| Compound | System | Functional | Remark | Result |
|---|---|---|---|---|
| Si$_{0.5}$Ge$_{0.5}$(100) with Si–OH and Ge–H on every dimer, alternating sides along the dimer row | surface Si atom (bonded to H, Si and 2 Ge; 1.6 Å below the adsorbate-free surface's top heavy atom) beside reacted SiHMe3 (split into C3H10OSi (with OH from the slab, with no bond to the surface) and H (on Si)), surface coverage 0.82 nm⁻² | PBEsol ΔSCF on r2SCAN+rVV10 geometries | its lab check passed, but had no case like this; one random arrangement of the alloy; other products may be lower | core-level Si 2p3/2 binding energy (from the vacuum level of the adsorbate-free surface, calibrated to one measured line) 103.88 eV; core-level Si 2p3/2 binding-energy shift (relative to the substrate's own line) 0.12 eV |
| bare Si(111), with adatoms and rest atoms (2×2) | surface Si atom (bonded to H and 3 Si; 1.2 Å below the adsorbate-free surface's top heavy atom) beside reacted HF (split into F (on Si) and H (on Si)), surface coverage 0.65 nm⁻² | HSE06 ΔSCF on r2SCAN+rVV10 geometries | the real surface's full reconstruction is left out; other products may be lower | core-level Si 2p3/2 binding energy (from the vacuum level of the adsorbate-free surface, calibrated to one measured line) 104.13 eV; core-level Si 2p3/2 binding-energy shift (relative to the substrate's own line) 0.03 eV |
| clean NiSi(010) (Pnma setting, b the shortest axis) | surface Si atom (bonded to 4 Ni and Si, and to N of the adsorbate; level with the adsorbate-free surface's top heavy atom; one of 3 alike) beside intact adsorbed W(NtBu)2(NMe2)2, surface coverage 0.44 nm⁻² | PBEsol ΔSCF on r2SCAN+rVV10 geometries | its lab check passed, but had no case like this; the thin slab distorts; the surface is metastable, as it has a lower form; partly dissociated, with a bond stretched by over 18% | core-level Si 2p3/2 binding energy (from the Fermi level, calibrated to one measured line) 99.84 eV; core-level Si 2p3/2 binding-energy shift (relative to the substrate's own line) 0.07 eV |
| bare β-Si3N4(0001) | surface Si atom (bonded to 3 N, and to O of the adsorbate; 0.3 Å below the adsorbate-free surface's top heavy atom) beside reacted HCOOH (split into OH (on Si) and CHO (on N and Si)), coverage 0.67 per nm² | r2SCAN ΔSCF on r2SCAN+rVV10 geometries | its lab check passed, but had no case like this; the surface is metastable, as it has a lower form; other products may be lower | core-level Si 2p3/2 binding energy (from the vacuum level of the adsorbate-free surface, calibrated to one measured line) 107.09 eV; core-level Si 2p3/2 binding-energy shift (relative to the substrate's own line) 0.28 eV; initial-state part of the Si 2p3/2 shift (relative to the substrate's own line) 0.11 eV; final-state (screening) part of the Si 2p3/2 shift (relative to the substrate's own line) 0.17 eV |
| pristine CoSi$_2$(111) terminated by a complete Si–Co–Si triple layer | Si atom (bonded to 4 I, and to Si of the surface) of intact adsorbed SiI4, surface coverage 0.91 nm⁻² | RPBE ΔSCF on r2SCAN+rVV10 geometries | its lab check passed, but had no case like this; at best metastable, as a reacted form is lower | core-level Si 2p3/2 binding energy (from the Fermi level, calibrated to one measured line) 100.83 eV; core-level Si 2p3/2 binding-energy shift (relative to the substrate's own line) 1.33 eV |
| dehydrated a-SiO$_2$ (strained, exposed Si sites, 1.4 free OH nm⁻²) | surface Si atom (bonded to 4 O, and to N of the adsorbate; 1.4 Å below the adsorbate-free surface's top heavy atom) beside intact adsorbed SiH2(NHtBu)2, surface coverage 0.69 nm⁻² | PBEsol ΔSCF on r2SCAN+rVV10 geometries | its lab check passed, but had no case like this; one small patch, and a learned potential made the glass; the surface is metastable, as it has a lower form | core-level Si 2p3/2 binding energy (from the vacuum level of the adsorbate-free surface, calibrated to one measured line) 108.93 eV; core-level Si 2p3/2 binding-energy shift (relative to the substrate's own line) 0.35 eV |